DFT results

We ran LDA on cubic ScAl₃N₄ [No. 215] and found that its highest Γ-point phonon frequency of the simulation cell is 726.7 cm⁻¹ and its energy of mixing ΔE_mix (reference states: AlN and ScN, both in space group F4̄3m) is 80.95 meV atom⁻¹.

We ran PET-OMat-S (machine-learned potential) on monoclinic Ge₂Bi₂S₅ [No. 8] and found that its highest Γ-point phonon frequency of the simulation cell is 267.2 cm⁻¹.

When SnGe3O8 [C2] is calculated with r²SCAN, the highest Γ-point phonon frequency of the simulation cell is 938.5 cm⁻¹.

We ran MACE-MPA-0 (machine-learned potential) on orthorhombic Fe₇Co₅Pt₂ [No. 65] and found that its highest Γ-point phonon frequency of the simulation cell is 276.8 cm⁻¹.

We ran MACE-MPA-0+D3(BJ) (machine-learned potential) on orthorhombic Pb₄HfZrSn₂O₁₂ [No. 38] and found that its highest Γ-point phonon frequency of the simulation cell is 794.0 cm⁻¹.

We ran r2SCAN+rVV10 on trigonal Se [No. 152] and found that its highest Γ-point phonon frequency of the simulation cell is 249.0 cm⁻¹.

When orthorhombic YScAl₂N₄ [No. 47] is calculated with PET-OMat-S (machine-learned potential), the highest Γ-point phonon frequency of the simulation cell is 708.7 cm⁻¹.

We ran GFN1-xTB (tight binding) on orthorhombic Ti₃CN₂ [No. 71] and found that its highest Γ-point phonon frequency of the simulation cell is 538.4 cm⁻¹ and its energy of mixing ΔE_mix (reference states: TiN and TiC, both in space group Fm3̄m) is -55.93 meV atom⁻¹.

When rhombohedral K₂Sn₂O₃ is calculated with PBE, the highest Γ-point phonon frequency of the simulation cell is 661.5 cm⁻¹.

We ran PBEsol on rhombohedral ZnCdC₂O₆ [No. 148] and found that its highest Γ-point phonon frequency of the simulation cell is 1395 cm⁻¹ and its energy of mixing ΔE_mix (reference states: CdCO₃ and ZnCO₃, both in space group R3̄c) is -0.619 meV atom⁻¹.

We ran MACE-MPA-0 (machine-learned potential) on tetragonal ZrTaC₂ [No. 123] and found that its highest Γ-point phonon frequency of the simulation cell is 634.4 cm⁻¹ and its energy of mixing ΔE_mix (reference states: TaC and ZrC, both in space group Fm3̄m) is -21.02 meV atom⁻¹.

When monoclinic BaSrCd₄P₄ [No. 12] is calculated with r²SCAN, the highest Γ-point phonon frequency of the simulation cell is 283.7 cm⁻¹ and the energy of mixing ΔE_mix (reference states: BaCd₂P₂ and SrCd₂P₂, both in space group P3̄m1) is 5.674 meV atom⁻¹.

When monoclinic Cs₂SnBrCl₂I₃ [No. 8] is calculated with PBE, the highest Γ-point phonon frequency of the simulation cell is 255.5 cm⁻¹ and the energy of mixing ΔE_mix (reference states: Cs₂SnCl₃I₃ and Cs₂SnBr₃I₃, both in space group Fmm2) is 0.024 meV atom⁻¹.

When rock-salt SnSe is calculated with LDA, the highest Γ-point phonon frequency of the simulation cell is 95.85 cm⁻¹.

When Sb2S2Te [C2/m] is calculated with PET-MAD-S 1.6+D3(BJ) (machine-learned potential), the highest Γ-point phonon frequency of the simulation cell is 269.0 cm⁻¹.

When tetragonal MgO [No. 123] is calculated with LDA, the highest Γ-point phonon frequency of the simulation cell is 672.6 cm⁻¹.

When orthorhombic ZnCdTeSe [No. 25] is calculated with PBE, the highest Γ-point phonon frequency of the simulation cell is 179.1 cm⁻¹ and the energy of mixing ΔE_mix (reference states: Cd₂TeSe and Zn₂TeSe, both in space group P4̄m2) is 11.67 meV atom⁻¹.

We ran PBE on cubic BaTiO₃ [No. 221] and found that its highest Γ-point phonon frequency of the simulation cell is 717.3 cm⁻¹.

We ran PBEsol on orthorhombic KAgAlF₅ [No. 47] and found that its highest Γ-point phonon frequency of the simulation cell is 636.2 cm⁻¹.

When ZnCd5S6 [P31m] is calculated with PBE, the highest Γ-point phonon frequency of the simulation cell is 292.9 cm⁻¹ and the energy of mixing ΔE_mix (reference states: CdS and ZnS, both in space group P63mc) is 5.175 meV atom⁻¹.

When Ge is calculated with PBE (remark: doubtful), the highest Γ-point phonon frequency of the simulation cell is 252.8 cm⁻¹.

When orthorhombic CdHg₃S₂Te₂ [No. 35] is calculated with PBE, the highest Γ-point phonon frequency of the simulation cell is 228.1 cm⁻¹.

We ran PET-MAD-S 1.6 (machine-learned potential) on a 2D slab of Hf₂S₂TeSe and found that its highest Γ-point phonon frequency of the simulation cell is 296.0 cm⁻¹.

We ran MACE-MPA-0 (machine-learned potential) on monoclinic La₂YLuO₆ [No. 8] and found that its highest Γ-point phonon frequency of the simulation cell is 531.0 cm⁻¹.